Simulation summary

At the DFT (PBE) level, CoLiCsF4 (space group P4/mmm) (under an applied pressure of 4.5 GPa) (remark: doubtful) shows a magnetization M of 0.00 μB per atom.
According to DFT (PBE), BiRuSc2O6 (space group R3) (-1.5% biaxial strain parallel to (0001)) has a magnetization M of 0.10 μB per atom.
According to PBE+U, V4Fe2K2O13 (space group C2/m) has a magnetization M of 0.00 μB per atom.
According to DFT (PBE), SmO (space group Fm-3m) has a magnetization M of 2.94 μB per atom.